First-principles data

amorphous Hf42Ti35La18Si5 oxide was studied in r2SCAN+rVV10 (remark: a learned potential made the glass; this method failed its lab check; its conductivities tend to be low), where its Allen-Feldman thermal conductivity (600 K) equals 0.946 W/(m K).
Within r2SCAN+rVV10, a-Se-Si (41 at.% Si, balance Se) (remark: a learned potential made the glass; this method failed its lab check; its conductivities tend to be low) is found to have a Allen-Feldman thermal conductivity (600 K) of 0.191 W/(m K).